Simulation summary

When a freestanding (010)-oriented HfO2 thin film 6 cation layers thick, cut from the ferroelectric orthorhombic Pca2_1 phase (polar axis c, with 2 HF taken up on each face per 26 Å² cell) is calculated with PBEsol on r2SCAN+rVV10 geometries (remark: not checked against measurements; the bare film is only metastable), the energy change from the bare film (per HF taken up, negative if favorable) is -2.288 eV.
When a c-ZrO2 (111) slab in vacuum (Fm-3m, 5 cation layers) (with 1 HF taken up on each face per 45 Å² cell) is calculated with r2SCAN+rVV10 (remark: not checked against measurements; the film left that phase as it relaxed, and what it became depends on the search; the bare film was held to its symmetry), the energy change from the bare film (per HF taken up, negative if favorable) is -2.622 eV.
When an unsupported (100) nanosheet comprising 6 cationic layers of antipolar Pbca-Hf0.5Zr0.5O2 (indexed on a 10.0 × 5.2 × 5.1 Å cell, Hf and Zr in alternate planes, with 2 × (O replaced by 2 F) on each face per 27 Å² cell) is calculated with LDA on r2SCAN+rVV10 geometries (remark: not checked against measurements; the bare film is only metastable), the energy change from the bare film (per O replaced by 2 F, taking up HF and giving off H2O, negative if favorable) is -2.568 eV.